DFT results

- Al4GaInN6 in No. 156, Ti-on-Al substitution (site 3 of 4), 1 in 16: PBE (remark: doubtful: the moment doesn't fit the electron count, so bands are partly filled on this k-mesh) net spin moment of the cell 0.819 μB, largest spin moment on one atom 0.398 μB
- CaLa2O6Ru in No. 148, Fe-on-Ru substitution, 1 in 4: PBE net spin moment of the cell 7.998 μB, largest spin moment on one atom 1.610 μB
- wurtzite GaN in P63mc, neutral Ga vacancy, 36-atom cell: r2SCAN net spin moment of the cell 3 μB, largest spin moment on one atom 0.277 μB
- Au3Rb3Sb2 in No. 166, Pt-on-Au substitution, 1 in 12: PBEsol net spin moment of the cell 0.983 μB, largest spin moment on one atom 0.224 μB
- CaNi2O4 in No. 15, neutral Ni vacancy defect, 28-atom cell: LAK net spin moment of the cell 2 μB, largest spin moment on one atom 0.879 μB
- MoO5P in No. 85, Si-on-P substitution, 1 in 4: PBEsol net spin moment of the cell 2.999 μB, largest spin moment on one atom 0.606 μB
- ordered W0.5Mo0.5S0.5Se1.5 in No. 156, neutral S antisite on the W site, 24-atom cell: HSE03 (remark: doubtful) net spin moment of the cell 0.500 μB, largest spin moment on one atom 0.105 μB
- NaS2 in No. 122, P-on-S substitution (4-fold site), 1 in 16: PBE net spin moment of the cell 1 μB, largest spin moment on one atom 0.215 μB
- Mg2CdZn2O5 in R3m, neutral Zn vacancy (site 1 of 2), 30-atom cell: PBEsol (remark: doubtful: the moment doesn't fit the electron count, so bands are partly filled on this k-mesh) net spin moment of the cell 1.75 μB, largest spin moment on one atom 0.361 μB
- alpha-C2N3Rb, neutral interstitial N, 24-atom cell: PBE net spin moment of the cell 1 μB, largest spin moment on one atom 0.297 μB
- C2SiTi in No. 156, vanadium-on-Ti substitution (site 2 of 3), 1 in 12: PBEsol (remark: doubtful: the moment doesn't fit the electron count, so bands are partly filled on this k-mesh) net spin moment of the cell 0.878 μB, largest spin moment on one atom 0.155 μB
- HfLi2O6W in No. 146, Nb-on-Hf substitution, 1 in 4: r2SCAN (remark: doubtful) net spin moment of the cell 0.333 μB, largest spin moment on one atom 0.078 μB
- MoS2Te2V in No. 187, As-on-S substitution, 25% As: LDA net spin moment of the cell 0.006 μB, largest spin moment on one atom 0.004 μB
- ordered Cd0.5Zn0.5O in No. 160, Ag-on-Cd substitution, 1 in 7: PBEsol net spin moment of the cell 1.074 μB, largest spin moment on one atom 0.257 μB
- FOV in No. 166, Pb-on-vanadium substitution, 1 in 8: PBEsol net spin moment of the cell 13 μB, largest spin moment on one atom 1.868 μB
- ordered GaSe0.5S0.5 in No. 187, P-on-S substitution, 12.5% P: HSE06 (remark: doubtful) net spin moment of the cell 0.500 μB, largest spin moment on one atom 0.124 μB
- ordered YTa0.5Nb0.5O4 in No. 5, Hf-on-Y substitution (site 1 of 2), 1 in 4: r2SCAN net spin moment of the cell 1 μB, largest spin moment on one atom 0.795 μB
- BC7Cs in No. 38, neutral B vacancy defect, 36-atom cell: PBE+D3(BJ) net spin moment of the cell 1 μB, largest spin moment on one atom 0.220 μB
- ordered In0.5Ga0.5S0.75Se0.25 in No. 6, Pb-on-In substitution (next to 1 Ga, 2 S and 1 Se), 1 in 8: PBEsol net spin moment of the cell 1 μB, largest spin moment on one atom 0.235 μB
- ordered MgSi0.5Ge0.5O3 in No. 146, Ga-on-Si substitution, 1 in 4: r2SCAN net spin moment of the cell 1 μB, largest spin moment on one atom 0.083 μB
- SSeSi in No. 1, P-on-Se substitution (site 1 of 4), 25% P: MS2 net spin moment of the cell 1 μB, largest spin moment on one atom 0.270 μB
- ordered AlP0.25As0.5Sb0.25 in No. 160, neutral As vacancy defect (site 2 of 2), 32-atom cell: PBEsol (remark: doubtful) net spin moment of the cell 0.333 μB, largest spin moment on one atom 0.029 μB
- ilmenite-type NiO3Ti, Cr-on-Ni substitution, 1 in 8: PBEsol (remark: not the ground state) net spin moment of the cell 16 μB
- ordered Sr0.5Ca0.5TiO3 in No. 121, Na-on-Ca substitution, 1 in 4: r2SCAN+D3(BJ) (remark: doubtful) net spin moment of the cell 0.328 μB, largest spin moment on one atom 0.024 μB